Calculated properties

With r²SCAN-D4/SMD//B3LYP-D4 with 12 explicit outer waters, we obtain for [Co(OH)₂(H₂O)₄]⁺ + H⁺ + e⁻ = [Co(OH)(H₂O)₅]⁺ (aqueous) (remark: the method's mean absolute error on like measurements is 0.30 V) a standard redox potential (vs. SHE) of 1.00 V. Calculations on wurtzite GaN with 33.3% In on the cation sublattice ((0001) film, +1% epitaxial strain, one Ga₃₂In₁₆N₄₈ SQS supercell) with HSE06 on r²SCAN+rVV10 geometries (remark: this method missed its lab check) yield a calculated band-gap energy (counting any defect levels) of 2.1 eV. Calculations on Ru in an interstitial position (Ruᵢ) in tetragonal MoSi₂ (I4/mmm) with RPBE on r²SCAN geometries (remark: not checked against measurements; may not be converged with the cell's size) yield a dissolution energy of Ru, referenced to bulk Ru of 5.02 eV. Calculations on a 3-atom Au cluster on Ru(0001), with a full layer of H in fcc hollows (lowest form found, unreacted with the surface) with RPBE (remark: the same calculation in r2SCAN+rVV10 missed its lab check) yield a per-atom energy with the bulk metal as zero of 0.63 eV and an average energy per atom needed to remove all atoms of the cluster from the surface to vacuum as free atoms of 1.83 eV. With HSE06 (partly with r²SCAN force constants) + T-matrix and Boltzmann transport, we obtain for Ti on B's site in BN (F-43m) (charge +1, no free-carrier scattering, 1e20 defects/cm³) (remark: the same calculation in r2SCAN missed its lab check on dopants that give free carriers; the defect's scattering is probably a little low; from a small supercell, whose images affect the defect strongly) a phononic thermal conductivity kph at 200 K of 513 W/m-K, a phononic thermal conductivity kph at 400 K of 309 W/m-K and a phononic thermal conductivity kph at 600 K of 267 W/m-K. With r²SCAN+SOC, we obtain for β′-AgZn (remark: not checked against measurements) a Drude plasma frequency squared, (ħω_p,D)² of 92.8 eV². Calculations on gaseous NClBr (name: bromochloronitrogen) with PBE0-D3(BJ)//ωB97X-D3(BJ) (remark: not checked against measurements) yield a vertical ionisation energy (VIE) of 10.04 eV, an adiabatic ionisation energy of 9.85 eV, a vertical first electron affinity of 1.60 eV, an adiabatic electron affinity (anion is a weakly bound complex of fragments) of 2.22 eV and a VDE of the anionic complex of weakly interacting fragments of 3.70 eV. Calculations on RhHF₅* on Rh(111) with rev-vdW-DF2 yield a total net Bader charge summed over the adsorbate atoms of -1.43 e, a ΔΦ (after minus before adsorption) at one adsorbate per 1.01 nm² of 1.57 eV and a highest harmonic wavenumber of the adsorbate of 1263 cm-1. Calculations on the gas-phase DEA channel Al(CF₃)Cl + e⁻ → AlCl⁻ + CF₃ with r²SCAN-D4//ωB97X-D3(BJ) (remark: not checked against measurements) yield a 0 K thermochemical limit for the reaction of 1.08 eV. Calculations on the etch step (*Si)2(*SiCl)SiCl → the surface without it + SiCl2(g) (SiCl2 leaving, with its neighbour's Cl; once the site has reacted with 1 Cl2) on bare Si(100) slab with p(2×2) buckled dimer rows (in-plane supercell area: 1.18 nm2) with r²SCAN+rVV10 (remark: this method missed its lab check on barriers; for the first to leave a perfect terrace; it's only for a move to another site; the saddle may be that of another motion) yield an E_act of 3.48 eV, a reverse reaction barrier with the products still adsorbed of 0.85 eV and a maximum energy climb along the path through desorption, from any state to a later one of 5.37 eV. With r²SCAN+rVV10, we obtain for Ga-doped rocksalt Al₀.₇₅Sc₀.₂₅N with 25% of the cation sites substituted (relaxed lattice parameters and positions (zero stress), one Al₂₄Sc₁₂Ga₁₂N₄₈ SQS, no configurational averaging) an effective coordination number around N of 5.8 and an average bond length lav of N of 2.096 Å. Calculations on a Ga atom (bonded to 4 O; 2.28 Å from the defect) at interstitial H (charge -1; as a hydroxyl; nearest metals Ga at 2.3 Å, In at 2.5 Å, Ga at 2.6 Å, In at 2.8 Å and Ga at 2.9 Å) in amorphous multicomponent oxide with In, Ga and Zn cations in a mole ratio of 1:2:1 with r2SCAN (remark: not checked against measurements; a learned potential made the glass; it may ionize in a larger cell; metals trap two of the electrons, and in HSE06 such forms are almost never as stable as charge +1; includes a lasting rearrangement of the glass; without the cell's charged background, about 0.2 eV higher per unit of positive charge; with the core hole its sign may differ) yield a Ga 1s binding energy shift in the initial-state approximation, relative to the Ga mean in the pristine film of 0.19 eV and a Ga 1s binding energy shift in the initial-state approximation, relative to the same atom without the defect of -0.03 eV. Calculations on a vacant Ga site (VGa) in wurtzite GaN (M_tot = 2 μ_B at q = -1, M_tot = 1 μ_B at q = -2) with HISS (remark: such values missed their lab check) yield an emission linewidth at 0 K for electron capture by the -1 charge state of 0.45 eV and a PL FWHM (0 K, hole capture, initial charge -2) of 0.43 eV. With r²SCAN+rVV10, we obtain for the reaction Ta-O + H2O → Ta-OH + H-O of one molecule with one Ta-O bond in Ta₂O₅ in non-crystalline form (molecule-free starting geometry, one bond chosen for a low-lying saddle point: length 1.85 Å, target Ta attached to 5 O, departing O attached to 2 Ta at 134° relative to the bond) (remark: a learned potential made the glass) a Bader charge on the attacked Ta atom of 2.92 e and a partial charge (Bader) on the leaving O of -1.15 e. Calculations on the reaction Al(CH3CH(CH2)CH3)2(CH2CHCH2)* → Al(CH3CH(CH2)CH3)2* + CH2CHCH2* on Al/Ni-terminated NiAl(110) with RPBE//rev-vdW-DF2 yield an apparent activation energy relative to the gas-phase reactant of 0.40 eV. With r²SCAN+rVV10, we obtain for the (112̄0) 180° domain wall in wurtzite Al₀.₇₀₈Sc₀.₂₉₂N (armchair inversion domain boundary, single random configuration of 240 sites) a mean Al bond length inside a domain of 1.909 Å, a mean Sc bond length inside a domain of 2.068 Å, an average aluminum bond length at the domain wall of 1.904 Å and an average scandium bond length at the domain wall of 2.063 Å.